Calculated properties

At the PBEsol on HSE06 geometries level, an N vacancy (charge 0; spin moment 1 μB; 4.2 Å into the amorphous Si3N4 from the interface; nearest its centre are Si at 1.3 Å, Si at 1.7 Å and N at 2.4 Å) in a stack of Si$_{3}$N$_{4}$ film on the Si(111) substrate (remark: atoms' shifts narrowly missed their lab check; one small model of the interface; atoms move off their sites) shows an initial-state N 1s XPS shift produced by the defect at a single atomic site 2.9 Å from its center of -0.18 eV, an initial-state ΔBE(Si 2p) due to the defect (single atom, lower ΔBE of 2 site types 3.1 Å from defect center) of -0.49 eV, a defect-induced initial-state Si 2p binding-energy shift for one atom 3.1 Å from the defect center (higher-valued of 2 site types at that distance) of -0.10 eV, an initial-state ΔBE(N 1s) due to the defect (single atom, lower ΔBE of 2 site types 3.2 Å from defect center) of -1.98 eV, a defect-induced initial-state N 1s binding-energy shift for one atom 3.2 Å from the defect center (higher-valued of 2 site types at that distance) of -0.19 eV and an initial-state N 1s XPS shift produced by the defect at a single atomic site 3.3 Å from its center of -0.06 eV. According to LAK on r²SCAN geometries, an O atom (bonded to 2 In, 1 Ga and 1 Zn; 3.15 Å from the defect) at an O vacancy (charge 0; the missing O was bonded to 2 In and 2 Ga; nearest metals Ga at 1.7 Å, Ga at 1.8 Å, In at 2.0 Å, In at 2.4 Å and In at 3.5 Å) in amorphous mixed oxide of indium, gallium and zinc in the atomic proportions 3:2:1 (remark: such values missed their lab check; a learned potential made the glass; includes a lasting rearrangement of the glass) has an oxygen-17 quadrupolar coupling C_Q of 2.71 MHz. According to DD-PBE0 on HSE06 geometries, a Li-on-Ga substitution paired with a Sn-on-Ga substitution in monoclinic Ga$_{2}$O$_{3}$ (charge +1, spin 1, on the Ga site with 4 O at a mean 1.84 Å and the Ga site with 6 O at a mean 2.00 Å, about Cs symmetry, nucleus: Ga with 6 O at 1.93 to 2.07 Å, 2.01 Å from the atom with the most spin, mean of 2 alike) has a ⁶⁹Ga quadrupole coupling constant of 11.0 MHz and a net unpaired spin inside the atomic Voronoi polyhedron of -0.006 electrons. According to RPBE on rescaled r²SCAN geometries, interstitial F in Mo2C in Pbcn (under 1 bar each of HF and H2, if no compound forms) (remark: not checked against measurements) has a common logarithm of the equilibrium F-to-host atom ratio in solid solution at 100 °C of -55.3, a common logarithm of the equilibrium F-to-host atom ratio in solid solution at 400 °C of -32.6 and a common logarithm of the equilibrium F-to-host atom ratio in solid solution at 800 °C of -22.0.